Calculated properties

compound & system & theory & remark & result \\
\hline
polar o-ZrO$_{2}$ with 6.25% of the cations replaced by Ba and 3.12% of the O sites left vacant as compensation & (001) film at -2% biaxial strain, one quasi-random Zr30Ba2O62 cell, single domain, axis 1 the long one and 3 along the polarization as counted from fluorite & GGA-PBEsol & not checked against measurements & e31 piezoelectric coefficient -0.82 C/m2; e32 piezoelectric coefficient -2.22 C/m2; e15 piezoelectric coefficient -0.10 C/m2; e24 piezoelectric coefficient 0.65 C/m2 \\
gas-phase dissociation (CF3CO)2O⁺ → CF3CO2⁺ (as loosely held pieces) + CF3CO & parent molecule: trifluoroacetic anhydride & ωB97M-V//ωB97X-D3(BJ) & not checked against measurements & 0 K dissociation energy 0.18 eV \\
low-density amorphous InGaZnO$_{4}$ (5.24 g/cm³) & Zn atom (bonded to 4 O; 3.94 Å from the defect) at interstitial H (charge -1; as a hydroxyl; nearest metals Zn at 2.5 Å, Ga at 2.7 Å, In at 2.9 Å, Ga at 3.3 Å and Ga at 3.6 Å) & HSE06 on r2SCAN geometries & such values missed their lab check; a learned potential made the glass; metals trap two of the electrons, and in HSE06 such forms are almost never as stable as charge +1; includes a lasting rearrangement of the glass & ⁶⁷Zn quadrupole coupling C_Q (eQV_zz/h) 45.5 MHz \\
a-InGaZnO (In:Ga:Zn = 3:1:1) & O atom (bonded to 1 In, 1 Ga and 1 Zn at 1.80 to 2.17 Å), defect-free, quenched sample 4 & r²SCAN & such values missed their lab check; a learned potential made the glass & nuclear quadrupole coupling constant C_Q of ¹⁷O 4.79 MHz; asymmetry parameter of the nuclear quadrupole interaction 0.61 \\
interstitial O$_{2}$ molecule in 2:1:2 amorphous In-Ga-Zn oxide (ratio In:Ga:Zn) & mean over sites beside voids & HSE & a learned potential made the glass; not checked against measurements, and a related check on crystals missed & transition level (0/2-) below E$_{c}$ 0.41 eV; acceptor level (0/-) below E$_{c}$ 0.56 eV; double acceptor level (-/2-) below E$_{c}$ 0.25 eV \\
hydroxylated α-Al$_{2}$O$_{3}$(0001) with 15.3 bridging OH/nm², after adsorption of 2.9 HF/nm² & 1.37 nm² cell & r2SCAN+rVV10 & a rebuilt layer, which a real surface needn't reach; from a provisional projection & pre-modification mean ICOHP of the back bonds to O that survive, at surface Al that becomes bonded to 1 added F -4.78 eV; post-modification mean ICOHP of surviving back bonds to O at surface Al bonded to 1 added F -4.91 eV \\
gas-phase dissociative ionization e⁻ + GeF4(SMe2) → GeF4⁺ + Me2S + 2 e⁻ & - & B2GP-PLYP-D3(BJ)//ωB97X-D3(BJ) & not checked against measurements & E$_{th}$ (thermochemical, 0 K) 15.40 eV \\
Rh(acac)(CO)2 adsorbed on Rh(111) precovered with 5.7 NH per nm² & 1.57 nm² cell, acac: acetylacetonate & r2SCAN+rVV10//rev-vdW-DF2 & the same calculation in rev-vdW-DF2 missed its lab check on clean surfaces; the slab's lower magnetic state isn't used & binding energy to the surface (negative if bound) -2.94 eV; change in adsorbate binding energy from the clean surface (positive = weakened, negative = strengthened) 1.01 eV \\